crystal, space group, case, experimental value, functional, remark, E_f (BEEF-vdW) [eV/atom], BEEF-vdW ensemble standard deviation of the formation energy [eV/atom], ensemble uncertainty of the reaction energy for formation from the competing phases [meV/atom], fraction of ensemble samples in which its formation from the competing phases is energetically favourable [%]
Ni2Ge, Pnma, compare: mixture, formation enthalpy = -26.3 kcal/mol (298 K), BEEF-vdW, -, -0.269, 0.114, 17, 59
Mn₄ScN₅ (manganese scandium nitride), #166, compare: mixture, -, BEEF-vdW, -, -0.523, 0.233, 4, 0.00
Cu₂NS₄, #12, compare: mixture, -, BEEF-vdW, relaxed again to a volume 9% larger than its try's, -0.034, 0.081, 9, 0.00
Y₆Hf₇P₁₄ (yttrium hafnium phosphide), #148, compare: mixture, -, BEEF-vdW, -, -1.372, 0.160, 27, 9
Li₃Ag₉Te₂ (lithium silver telluride), #147, compare: mixture, -, BEEF-vdW, -, -0.294, 0.038, 14, 0.00
K₃Cu₃Sb₂ (potassium copper antimonide), #166, compare: mixture, -, BEEF-vdW, -, -0.284, 0.101, 55, 42
Ti₃BN, #62, compare: mixture, -, BEEF-vdW, -, -1.065, 0.090, 4, 0.00
Mg2Ni3Pt, P63/mmc, compare: mixture, -, BEEF-vdW, -, -0.358, 0.097, 37, 19
CdSn4Te5, I4/m, compare: mixture, -, BEEF-vdW, -, -0.290, 0.051, 10, 0.00
ordered Hf₀.₅Ti₀.₅N, #166, compare: mixture, -, BEEF-vdW, -, -1.601, 0.233, 9, 0.00
Ag₃HgRu₄O₁₂ (silver mercury ruthenium oxide), #12, compare: mixture, -, BEEF-vdW, -, -0.649, 0.214, 16, 24
Ba₃Y₂Zr₂Si₁₆N₂₈, #156, compare: mixture, -, BEEF-vdW, -, -1.164, 0.174, 7, 0.00
Mn3Ni9Cd8In, Pm, compare: mixture, -, BEEF-vdW, -, 0.022, 0.061, 19, 0.00
half-Heusler MnPdTe, -, compare: mixture, -, BEEF-vdW, -, -0.268, 0.190, 57, 4
Cs₃Bi₇O₉Te₃, #173, compare: mixture, -, BEEF-vdW, -, -1.089, 0.127, 27, 13